Nd3Rh3Si (space group C2/m) by DFT-r2SCAN -> incompressibility 83 GPa
CaB₂O₄-I by r²SCAN0 (remark: without LO-TO splitting) -> highest phonon wavenumber at q = 0 (without LO–TO splitting) 1654 1/cm
LiRhGeO₄ (space group No. 74), (001)-oriented surface by DFT-r2SCAN -> γ_surf 1.53 J/m²
Hg₁₂Sb (space group No. 204) by DFT-r2SCAN -> net magnetization 0.00 Bohr magnetons per atom
LaAg₁₀Al₂ (space group No. 69), (012)-oriented surface by DFT-r2SCAN -> work function Φ 4.03 eV
PbMg2O4 (space group Pbam) by DFT-HSE06 -> calculated direct gap E_g^dir 2.85 eV
Hf₃SnO₈ (space group No. 3) by DFT-HSE06 -> calculated direct gap E_g^dir 5.63 eV, calculated band gap with SOC 5.51 eV
Mg₄In₅Ga (space group No. 2) by r²SCAN with the coupling to phonons -> r2SCAN electronic specific heat coefficient γ, including any spin-orbit correction 13.76 mJ/(mol K²)
Sc₅MgAl₄ (space group No. 123) by DFT-r2SCAN -> RMS Fermi velocity v_F,rms 3.77 10⁵ m/s, plasma frequency along the a axis 3.32 eV, plasma frequency ω_p along b 3.32 eV, plasma energy along the c direction 2.29 eV
Ca₂B₆O₁₁ (space group No. 14) by DFT-r2SCAN -> phonon mean free path at 50% cumulative lattice thermal conductivity at 300 K (BTE, r2SCAN) 41.4 nm, Γ_4ph/Γ_total of heat-carrying phonons at 300 K (r2SCAN, BTE) 6.1 %
Li₂CdI₄ (space group No. 62) by DFT-HSE06 -> calculated direct gap E_g^dir 3.82 eV, calculated band gap with SOC 3.46 eV
La2MgFeO6 (space group C2/m) by DFT-r2SCAN -> ρ_calc 6.32 g/cm3, decomposition energy (negative if stable) -31 meV per atom, E_coh per atom 6.09 eV/atom
SrGeTeO₆ (space group No. 149), (0001)-oriented surface by DFT-PBEsol -> γ_surf 0.95 J/m²
HfZr₄N₄ (space group No. 12) by DFT-r2SCAN -> incompressibility 221 GPa
BiIn₂Te₃ (space group No. 164) by r²SCAN+rVV10, from the optical spectrum -> intraband plasma frequency 4.24 eV
Sc₂Pt₃Ga₅ (space group No. 36) by DFT-r2SCAN -> V/N 16.8 Å³/atom